First-principles data

Task: estimate the PBEsol result for PtAu (Cmmm) (3 + 3 superlattice).
Answer: average distance d_avg from Pt to the 10 nearest atoms 2.761 Å

Q: What does PBE give for IrPtCo2Si4 (Pm) (2 + 2 superlattice)?
A: The average distance d_avg from Pt to the 10 nearest atoms is 2.646 Å and the average distance d_avg from Ir to the 10 nearest atoms is 2.629 Å.